We ran r2SCAN meta-GGA on an O atom (bonded to 2 In and 2 Ga; 3.30 Å from the defect) at interstitial H (charge -1; as H on metal; nearest metals In at 1.8 Å, In at 2.1 Å, Zn at 2.9 Å, In at 3.4 Å and In at 3.5 Å) in amorphous InGaZnO4 of low density (5.53 g/cm³) (remark: not checked against measurements; a learned potential made the glass; usually not the lowest form at this charge; without the cell's charged background, about 0.2 eV higher per unit of positive charge; with the core hole its sign may differ) and found that its initial-state O 1s core-level binding energy shift relative to the O average in the defect-free film is 0.11 eV and its initial-state chemical shift of the O 1s XPS binding energy from the same atom's defect-free value is -0.21 eV.
We ran HSE06 hybrid DFT on F incorporated on the O sublattice (FO) in monoclinic HfO2 (P2_1/c, no. 14) (charge 0, spin 1/2, on the O site with 3 Hf at a mean 2.08 Å, about C1 symmetry, nucleus: Hf with 7 O at 2.06 to 2.28 Å, 3.27 Å from the atom with the most spin) and found that its spin-up minus spin-down electron count in the atom's Voronoi cell is 0.084 electrons, its p-orbital spin population in the atom's PAW sphere is 0.001 electrons and its integrated d spin density inside the atomic PAW sphere is 0.068 electrons.
When the gas-phase ion-pair formation e⁻ + HfCl2(NMe2) → HfCl2⁺ + NMe2⁻ + e⁻ is calculated with PBE0-D3(BJ)//ωB97X-D3(BJ) (remark: not checked against measurements), the thermochemical threshold Eth(0 K) is 11.11 eV.
We ran PBE0-D3(BJ)//ωB97X-D3(BJ) on the gas-phase dissociation CH2=C=O → CHCO + H (parent molecule: ketene) (remark: not checked against measurements) and found that its bond dissociation energy at 0 K is 4.39 eV.
When an isolated pair of neutral Ti and Pd atoms (lowest electronic state found, classical scattering by the repulsive part of the potential, by centre-of-mass energy) is calculated with scalar-relativistic LDA (remark: not checked against measurements), the diffusion cross-section Q⁽¹⁾ at E = 100 eV is 3.74 Å², the diffusion cross-section Q⁽¹⁾ at E = 300 eV is 2.40 Å², the diffusion cross-section Q⁽¹⁾ at E = 1000 eV is 1.36 Å² and the diffusion cross-section Q⁽¹⁾ at E = 3000 eV is 0.699 Å².
We ran RPBE on substitutional Hf on the Al sublattice paired with a single Al vacancy in HfAl3 (I4/mmm, no. 139) (D0₂₂ phase) (remark: the same calculation in r2SCAN missed its lab check on diffusion in compounds; its lowest form is Hf vacancy plus 2 × Hf on Al's site) and found that its defect formation energy (effective), E_f^eff, for the on-stoichiometry crystal at 300 °C is 2.31 eV.
When an isolated neutral W–Au atom pair (lowest unrestricted SCF solution located) is calculated with scalar-relativistic r²SCAN, the expectation value of S² at a separation of 1.6 Å is 8.77, the expectation value of S² at a separation of 1.8 Å is 8.78, the expectation value of S² at a separation of 2 Å is 8.77, the expectation value of S² at a separation of 2.2 Å is 8.77 and the expectation value of S² at a separation of 2.4 Å is 8.77.
We ran CCSD(T)//ωB97X-D3(BJ) on the SiH3 + CF3 dissociation channel of the isolated SiH3(CF3) molecule (remark: not checked against measurements) and found that its bond dissociation energy at 0 K is 3.64 eV.